Simulation summary

compound; case; theory; remark; result
low-density amorphous InGaZnO4 (5.53 g/cm³); "In atom (bonded to 6 O; 3.98 Å from the defect) at an O vacancy (charge 0; the missing O was bonded to 3 In and 1 Ga; nearest metals In at 1.7 Å, Ga at 1.8 Å, In at 2.4 Å, In at 2.6 Å and Zn at 3.3 Å)"; r2SCAN; "such values missed their lab check, which had only other elements; a learned potential made the glass"; "¹¹⁵In NMR quadrupolar coupling parameter C_Q -154 MHz; quadrupole asymmetry parameter η 0.26"
zincblende Si0.5Ge0.5; Ge vacancy (V_Ge), atomically ordered alloy, net magnetization 0 μB/cell (q = 0), 1 μB/cell (q = -1); DD-r²SCAN; "the same atoms are lower as another defect; the spin is unsure; such values missed their lab check"; "Franck–Condon energy EFC in final charge state 0, from the ground-state geometry of initial charge state -1 0.13 eV; dimensionless Huang–Rhys coupling constant S for the defect relaxing in charge state 0 from its charge -1 geometry 13; effective vibrational energy ħΩ of the charge 0 state along the 0/-1 configuration coordinate 10 meV; Franck–Condon energy EFC in final charge state -1, from the ground-state geometry of initial charge state 0 0.17 eV; dimensionless Huang–Rhys coupling constant S for the defect relaxing in charge state -1 from its charge 0 geometry 15; effective vibrational energy ħΩ of the charge -1 state along the 0/-1 configuration coordinate 12 meV"
the reaction cyclo[CH(SiI3)CHCHCHCH]* → cyclo[CH(SiI2)CHCHCHCH]* + I* on Si-terminated CoSi2(111); -; RPBE//rev-vdW-DF2; the reactant is unbound in this method, so this means little; forward barrier Ea,fwd, referenced to the adsorbed reactant 0.64 eV
the reaction cyclo[CCH(O)CH2CH2CCHCH2CH2]* → cyclo[CCH(O)CH2CH2CCHCH2CH]* + H* on Ir(111); -; r²SCAN+rVV10//rev-vdW-DF2; not checked against measurements; ΔE_rxn (species adsorbed separately) -0.65 eV
monoclinic (P21/c) HfO2 with Al on 6.25% of the cation sites and compensating vacancies on 1.56% of the O sites, with the dopants filling adjacent cation planes in turn, normal to the polar phase's b axis; stress-free, Hf30Al2O63 cell; HSE06 on r²SCAN+rVV10 geometries; not checked against measurements; total energy relative to the ferroelectric orthorhombic phase (Pca21) -66.6 meV per formula unit
polar orthorhombic Hf0.5Zr0.5O2 (space group 29) with cation-site La at 18.8% and compensating O vacancies on 4.69% of the O sublattice; σ = 0, single SQS configuration, Hf13Zr13La6O61; r2SCAN; the polar phase is strongly distorted; "mean static k value at fixed strain 26.5; static dielectric constant along the long a axis at fixed strain 25.5; constant-strain static dielectric constant, b-axis component 25.7; polar-axis (c) static dielectric constant, strain-clamped 28.4"
bare anatase TiO2(101); C atom (bonded to H and 2 O) of intact adsorbed HCOOH, coverage 0.86 per nm²; r²SCAN ΔSCF on r²SCAN+rVV10 geometries; less sure, as electrons probably drifted into a level that the hole pulls down; C 1s XPS peak position on a binding-energy scale zeroed at the adsorbate-free surface's vacuum level and calibrated with one measured line 294.94 eV
perovskite SrTiO3 with 2 Ta for Ti and 1 Sr vacancy in 4 formula units; lowest arrangement found, stress-free, space group C2, pseudocubic axes a ≤ b ≤ c, single domain at 0 K and fixed strain; LDA; "the same calculation in r2SCAN+rVV10 missed its lab check; a very soft mode makes the permittivity uncertain along one axis; the cell is polar, so this may be a frozen ferroelectric's response; omits the quantum motion that keeps real SrTiO3 non-polar"; "average total (electronic + ionic) dielectric constant 189; static k-value in the a direction 239; zero-frequency dielectric constant for E ∥ b 188; c-axis static κ 139"
pristine Cu(111); "C atom (bonded to 3 H and Sb; one of 3 alike) of intact adsorbed SbMe3, at a coverage of 1.14/nm²"; r²SCAN ΔSCF on r²SCAN+rVV10 geometries; not checked against measurements; "core-level C 1s binding-energy shift (relative to C bonded to 3 H and Sb in gaseous SbMe3, after adding the adsorbate-free surface's work function) -0.66 eV; initial-state part of the C 1s shift (relative to C bonded to 3 H and Sb in gaseous SbMe3, after adding the adsorbate-free surface's work function) 1.51 eV; final-state (screening) part of the C 1s shift (relative to C bonded to 3 H and Sb in gaseous SbMe3, after adding the adsorbate-free surface's work function) -2.17 eV"
reactant complex of the gas-phase reaction Ru(cyclo[CHCHCHCHN])(EtCp) + Si(OH)(OSiH3)3 → Ru(EtCp)(OH) + Si(OSiH3)3(cyclo[NCHCHCHCH]); "singlet; second reactant: a molecular model of a lone silanol; surface modeled: silica"; PBE0-D3(BJ)//ωB97X-D3(BJ); not checked against measurements; ΔH_298 with respect to the isolated reactants -62.9 kJ/mol
HCl adsorbed at the bare (10-10) face of β-Si3N4; adsorbed without dissociation, 0.76/nm²; r²SCAN+rVV10; at best metastable, as a reacted form is lower in r2SCAN+rVV10; "sum of the net atomic Bader charges over the adsorbate 0.06 e; adsorption-induced vacuum level shift -0.62 eV"
gaseous SF3; name: sulfur trifluoride; binary-encounter-Bethe (BEB) theory on Hartree-Fock orbitals with an ωB97M-V threshold; not checked against measurements; "total electron impact ionisation cross-section at 12 eV 0.0306 Å²; total electron impact ionisation cross-section at 15 eV 0.170 Å²; total electron impact ionisation cross-section at 20 eV 0.650 Å²; total electron impact ionisation cross-section at 30 eV 2.25 Å²; total electron impact ionisation cross-section at 50 eV 4.20 Å²; total electron impact ionisation cross-section at 70 eV 5.06 Å²"